First-principles data

formula & system & method & remark & result \\
\hline
aluminium nitride & Bi atom occupying an Al lattice site, neutral, averaged over directions & HSE06 (partly with r2SCAN force constants) + T-matrix and Boltzmann transport & the same calculation in r2SCAN missed its lab check & defect density required to reduce the lattice thermal conductivity by 10% at 300 K 1.2e+18 per cm³; defect density required to reduce the lattice thermal conductivity by 50% at 300 K 2.9e+19 per cm³ \\
Zn and Si co-doped wurtzite AlN (8.33% and 8.33% of cation sites, respectively) & (0001) film at -2% biaxial strain, one quasi-random Al40Zn4Si4N48 cell, uniform polarization reversal through the layered hexagonal structure & r2SCAN+rVV10 & - & mean displacement of the anion sublattice relative to the cation sublattice 1.258 Å; path-averaged Z* per anion -2.92 e \\
a free-standing (100) film of 6 cation layers cut from non-polar orthorhombic (Pbcn) HfO2 & indexed on a 4.9 × 5.7 × 5.2 Å cell, with 1 HF taken up on each face per 30 Å² cell & r2SCAN+rVV10 & not checked against measurements; sensitive to the arrangement of H; the k-mesh can miss a band edge & IP (average of both sides) 8.22 eV; electron affinity averaged over both surfaces 3.06 eV; theoretical band gap (counting any surface states) 5.16 eV \\
SiF$_3$-NH$_2$ + H$_3$O⁺ acid hydrolysis reaction in water (Si–N cleavage, silicon nitride cluster model) & 3 further explicit waters, etchant at 1 mol/L, associative path & ωB97M-V/C-PCM//B3LYP-D4 & this method missed its lab check; a structure keeps a stray imaginary mode; probably too high, as the hydronium must stay beside the bond & ΔG‡ for H transfer via TS3 measured from the separated reactants at 25 °C -12.3 kJ mol⁻¹ \\
gaseous RuH3 & name: ruthenium trihydride & binary-encounter-Bethe (BEB) theory on Hartree-Fock orbitals with an ωB97M-V threshold & not checked against measurements; Hartree-Fock's electronic state may differ from DFT's & electron-impact total ionization cross section (TICS) at 70 eV 7.11 Å²; electron-impact total ionization cross section (TICS) at 100 eV 6.85 Å²; electron-impact total ionization cross section (TICS) at 200 eV 5.45 Å²; electron-impact total ionization cross section (TICS) at 500 eV 3.23 Å²; electron-impact total ionization cross section (TICS) at 1000 eV 1.97 Å² \\
gas-phase bond fission of TiCl$_3$Br yielding TiCl$_3$ + Br & - & ωB97M-V//ωB97X-D3(BJ) & not checked against measurements; unsure, as CCSD(T) disagrees & BDE(0 K) 2.85 eV \\
gas-phase reaction ZnCl(NHMe) → ZnHCl + HN=CH2 & - & transition-state theory on ωB97M(2)//PBE0-D3(BJ) & not checked against measurements & log10 of the high-pressure-limit unimolecular rate constant k∞ in s⁻¹ at 200 °C -8.3; log10 of the high-pressure-limit unimolecular rate constant k∞ in s⁻¹ at 300 °C -4.6; log10 of the high-pressure-limit unimolecular rate constant k∞ in s⁻¹ at 400 °C -2.0 \\
SiIN(C(CH$_3$)(NCH(CH$_3$)$_2$))(CH(CH$_3$)$_2$)* → iPr-amd* + SiI* on the Si-terminated CoSi$_2$(111) surface & iPr-amd: N,N'-diisopropylacetamidinate & rev-vdW-DF2 & - & N-Si bond length in the transition state (breaking bond) 2.43 Å; magnitude of the imaginary frequency at the transition state in the rigid-slab approximation 106 1/cm; net Bader charge of the adsorbate at the transition state -0.66 e; zero-point energy correction to the forward activation energy -0.05 eV \\
amorphous SiO$_2$ surface with an OH density of 4.1 nm⁻² & reaction O-H* + SiMe3(NEt2) → O-SiMe3* + HNEt2 (first ligand exchange), 1.45 nm² cell & r2SCAN+rVV10 & one patch of a glass that a learned potential made; the reference surface relaxed to a lower form; the saddle covers only a later part of the step & d(H–N) at the TS (bond formed) 1.02 Å; d(Si–O) at the TS (bond formed) 1.88 Å; d(O–H) at the TS (bond cleaved) 2.33 Å; d(Si–N) at the TS (bond cleaved) 2.14 Å; lower bound on the TS imaginary frequency 72 1/cm \\
amorphous indium gallium oxide with an atomic In:Ga ratio of 3:1 & In atom (neighbours O at 2.17, 2.20, 2.24, 2.26, 2.27 and 2.33 Å; nearest metal Ga at 2.94 Å; 1.98 Å from the defect) at an O vacancy (charge +2; the missing O was bonded to 4 In; nearest metals In at 2.0 Å, In at 2.2 Å, In at 2.3 Å, In at 3.0 Å and Ga at 3.2 Å) & HSE06 ΔSCF on r2SCAN geometries & not checked against measurements; a learned potential made the glass; without the cell's charged background, about 0.2 eV higher per unit of positive charge & ΔE$_B$(In 3d) with respect to the pristine-film In average 0.78 eV \\
the gas-phase ligand exchange SiF4 + AlH(CH3)2 → SiHF3 + Al(CH3)2F & - & transition-state theory with Eckart tunneling on ωB97M-V//ωB97X-D3(BJ) & not checked against measurements; overstated, as the saddle lies below the reactants & base-10 logarithm of the high-pressure-limit probability of reaction per collision at 100 °C -2.9; base-10 logarithm of the high-pressure-limit probability of reaction per collision at 200 °C -3.4; base-10 logarithm of the high-pressure-limit probability of reaction per collision at 300 °C -3.7; base-10 logarithm of the high-pressure-limit probability of reaction per collision at 400 °C -3.9 \\
bare Ru(0001) & reaction thiophene → C4H3S* + H* (by C-H scission), 1.01 nm² cell, gas at 10 Pa & transition-state theory on rev-vdW-DF2//r2SCAN+rVV10 & this method missed its lab check on sticking probabilities; with estimated vibrations & Arrhenius activation energy at 250 °C, relative to the adsorbed state 0.73 eV; log10 k$_{fwd}$ (k$_{fwd}$ in s⁻¹, adsorbed reactant) at 250 °C 6.5; log10(k$_{rev}$/s⁻¹) at 250 °C 8.1; log10 γ (γ = reaction probability per collision) at 250 °C 0.0 \\
first transition state in the aqueous cleavage of the Si-Si bond of SiH2(OH)-Si(GeH3)3 (a cluster model of SiGe) by HF2⁻ & 3 further explicit waters, etchant at 1 mol/L, associative path; at this point: Si-F forms & ωB97M-V/SMD//B3LYP-D4 & - & WBI of the Si–Si bond to the leaving group 0.93; IAO charge on the central Si atom 0.92 e; partial charge on the leaving silicon from intrinsic atomic orbital analysis -0.08 e; WBI of the forming Si–F bond 0.15 \\
the reaction Ni(CH2CHCH2)2* → Ni(CH2CHCH2)* + CH2CHCH2* on Si-terminated NiSi2(111) & - & harmonic transition-state theory on r2SCAN+rVV10//rev-vdW-DF2 & the same calculation in rev-vdW-DF2 missed its lab check on barriers & lg(k$_{fwd}$/s⁻¹) at 200 °C 11.5; lg(k$_{fwd}$/s⁻¹) at 300 °C 11.9; lg(k$_{fwd}$/s⁻¹) at 400 °C 12.1; log10 k$_b$ (s⁻¹ per site, unit coverages) at 300 °C 7.2; common logarithm of the reaction probability per molecule striking the surface from the gas at 300 °C 0.0 \\
single Bi atom on freestanding 1T-PtSe$_2$ monolayer with two Se vacancies at nearest sites on opposite faces & where it lands & r2SCAN+rVV10 & - & Bi Bader charge 0.69 e; site-projected moment of Bi (Hirshfeld scheme) 0.18 μ_B; net spin magnetization 1 μ_B; d$_{min}$(Bi–Pt) 2.69 Å \\
gas-phase reaction Ru(C2H5)Cp(CO)2 + SiH(OSiH3)3 → Ru(Si(OSiH3)3)Cp(CO)2 + C2H6 & second reactant: a molecular model of a hydride; surface modeled: silica & transition-state theory with Eckart tunneling on r2SCAN-D4//ωB97X-D3(BJ) & not checked against measurements; part of the path wasn't followed, so the barrier may be higher; a far lower saddle may exist & common logarithm of the high-pressure limiting rate coefficient in cm³ molecule⁻¹ s⁻¹ at 100 °C -30.1; common logarithm of the high-pressure limiting rate coefficient in cm³ molecule⁻¹ s⁻¹ at 200 °C -27.1; common logarithm of the high-pressure limiting rate coefficient in cm³ molecule⁻¹ s⁻¹ at 300 °C -25.1; common logarithm of the high-pressure limiting rate coefficient in cm³ molecule⁻¹ s⁻¹ at 400 °C -23.6 \\